crystal, space group, case, method, remark, result
Ca2Pd2Au3, C2/m, "(110) surface, 12.0 Å film", r2SCAN+SOC, -, work function 3.23 eV
In2Al4PSb5, "P1, no. 1", "Va_Sb^0 (site 1 of 5), periodic cell with 24 atoms", PBEsol, -, calculated gap between filled and empty levels 0.000 eV
Y2MnSe2S2, "Imma, no. 74", -, PET-OMat-S (machine-learned potential), -, volume 26.0 Å³ per atom
LaAuIn5, "P4/mmm, no. 123", "In_La^0, periodic cell with 28 atoms", HSE12s, -, density of states within about 0.4 eV of the Fermi level 0.388 states/eV per atom
HfTiPt2Se8, C2, "sheet, 2 layers", HSE06+D3(BJ), "doubtful: the k-points may have missed a band edge, or a crossing of bands", electron affinity 4.62 eV
Ta3Mo2, "R-3m, no. 166", "Va_Mo^0, periodic cell with 35 atoms", r2SCAN-L, -, density of states within about 0.4 eV of the Fermi level 0.778 states/eV per atom
Ta15Nb, "Cmmm, no. 65", "Ti_Ta (site 2 of 7), substituted fraction x = 1/45", HSE06, -, density of states within about 0.4 eV of the Fermi level 1.093 states/eV per atom
TbB6 (terbium hexaboride), "Pm-3m, no. 221", "La_Tb, substituted fraction x = 1/4", PBEsol+U, "doubtful: the cells may be in different spin or electronic states, so their differences needn't come from the stated change", density of states within about 0.4 eV of the Fermi level 0.136 states/eV per atom; spin polarisation near the Fermi level -8.21 %; net spin moment of the cell 18.37 μB; largest spin moment on one atom 5.926 μB
Cd3ZnS3Te, "P3m1, no. 156", -, PET-OMAD-S+D3(BJ) (machine-learned potential), -, elastic constant C44 12.51 GPa; Poisson's ratio (Hill average) 0.386; longitudinal speed of sound in a polycrystal 3.879 km/s; transverse speed of sound in a polycrystal 1.669 km/s; elastic Debye temperature 193.1 K
CdSnS2, P4/mmm, -, PBEsol, -, density of states within about 0.4 eV of the Fermi level 0.161 states/eV per atom
CaPtP(110) slab, "Pmc21, no. 26", 3.8 Å thick film, HISS, -, calculated band gap 1.04 eV
MgVO3, "Cmcm, no. 63", "Se_O (2-fold site), substituted fraction x = 1/18", r2SCAN+D3(BJ)-ATM, -, net spin moment of the cell 6 μB; largest spin moment on one atom 0.961 μB
MgSc3Ru2, "P4/mmm, no. 123", -, r2SCAN, -, density of states within about 0.4 eV of the Fermi level 0.542 states/eV per atom
RuIr3, "C2/m, no. 12", -, r2SCAN, -, lattice constant a 5.415 Å; lattice constant b 5.410 Å; lattice constant c 8.119 Å
delta-molybdenum mononitride, "P63mc, no. 186", "Ir_Mo (site 1 of 2), 12.5% Ir-doped", PBEsol, -, density of states within about 0.4 eV of the Fermi level 0.389 states/eV per atom
Ru5Co(10-10) slab, "R32, no. 155", 6.6 Å thick film, PBEsol, doubtful, calculated band gap 0.00 eV
LaAu2ZnAl2(11-20) slab, "P-3m1, no. 164", 6.6 Å thick film, HSE06, doubtful: it includes the strain energy of another functional's geometry, surface energy 1.12 J/m²
CdI2-type hafnium ditelluride, -, "Zr_Hf, substituted fraction x = 1/9", r2SCAN+D3(BJ), -, density of states within about 0.4 eV of the Fermi level 0.203 states/eV per atom
TaW(311) slab, "Fd-3m, no. 227", 7.7 Å thick film, HSE06, -, calculated band gap 0.00 eV
Li5ReO6, C2/m, -, AM05, -, calculated widest gap near the Fermi level 2.289 eV; calculated gap between filled and empty levels 2.289 eV
Ag4GaSn, "C2/m, no. 12", "Va_Ga^0, relative to the pure elements, supercell of 24 atoms", SevenNet-l3i5 (machine-learned potential), -, formation energy 0.73 eV
HfZrMoN3, "P-6m2, no. 187", "Ta_Zr (site 1 of 2), substituted fraction x = 1/8", r2SCAN, -, density of states within about 0.4 eV of the Fermi level 0.496 states/eV per atom
MgGdAg(10-10) slab, "P-62m, no. 189", 13.2 Å thick film, PBEsol, not the ground state, mean distance to the nearest neighbour 2.893 Å; distance between the film's outermost nuclei 11.72 Å; shortest distance between two atoms 2.782 Å
Ti5VN3, "Cmmm, no. 65", "Cr_V, substituted fraction x = 1/4", r2SCAN, doubtful, largest spin moment on one atom 1.937 μB
Sn3Ge13, "Cm, no. 8", "Va_Sn^0 (site 2 of 3), Sn-rich limit, 32-atom supercell", WC, doubtful: it includes the strain energy of another functional's geometry, formation energy 1.65 eV
θ-CuGa2(001) slab, -, 17.3 Å thick film, HSE06, -, density of states within about 0.2 eV of the Fermi level 0.314 states/eV per atom
ScGa3Al2P6, "C222, no. 21", -, PBEsol, -, formation energy -0.50 eV per atom
RbAgF2(10-10) slab, "R-3m, no. 166", 7.1 Å thick film, HSE06, -, electron affinity 2.70 eV
Mg3CuAl3Ge2(10-10) slab, "P-62m, no. 189", 11.6 Å thick film, PBEsol, -, density of states within about 0.2 eV of the Fermi level 0.279 states/eV per atom
Mg2Cd2STe3, P1, "Bi substituting for Te (next to 3 Cd and 1 Mg), 1 in 12", HSE06, -, calculated gap between filled and empty levels 0.688 eV; net spin moment of the cell 1 μB; largest spin moment on one atom 0.289 μB
BaTiAs2O8, "P-3, no. 147", "Sn_As, substituted fraction x = 1/6", TM, doubtful: the cell's symmetry or starting geometry may have kept it from a lower structure, calculated widest gap near the Fermi level 2.828 eV; calculated gap between filled and empty levels 0.000 eV
Ba2SnBi2(100) slab, "P4/mbm, no. 127", 16.8 Å thick film, r2SCAN, doubtful: the reference from which the result counts may be unsound, surface energy 0.29 J/m²